Hf3TiSe8 in #1 / r2SCAN / mean distance from Ti to its 7 nearest neighbours 2.668 Å
ZrTiSe4 in P-1 / PBEsol / mean distance from Ti to its 7 nearest neighbours 2.641 Å